Simulation summary

[DFT (r2SCAN)] Al15BiAg16Se8S24 in P1, (110) face: surface energy = 0.50 J/m²
[DFT (r2SCAN)] Hf5CaRa4O15 in R-3m, (01-15) face: surface energy = 1.11 J/m²
[DFT (r2SCAN)] Nb3BaO7N in Cm, (010) face: surface energy = 0.98 J/m²
[r2SCAN+D4] β-As2Te3 in R-3m, (0001) surface: surface energy = 0.15 J/m²
[r2SCAN+U+rVV10] Ni7GeO16 in P-3m1, (01-12) face, without spin polarization: surface energy = 2.04 J/m²
[DFT (r2SCAN)] Cu32PbBa15O32 in I-4m2, (103) face: surface energy = 0.71 J/m²
[DFT (r2SCAN)] In3HgZr2 in Cmmm, (010) face: surface energy = 1.15 J/m²
[DFT (r2SCAN)] Ga2Mg2BaN4 in Cm, (20-1) face (remark: may be polar): surface energy = 1.23 J/m²